Simulation summary

Q: What does MACE-MPA-0 (machine-learned potential) give for Rh3Zn2 in R-3m?
A: The lowest q = 0 optical phonon frequency ν_opt (minus sign if imaginary) is 58.74 cm^-1.

Q: What does PET-OMat-S (machine-learned potential) give for Co3AuSn6 in R-3m?
A: The lowest q = 0 optical phonon frequency ν_opt (minus sign if imaginary) is 50.17 cm^-1.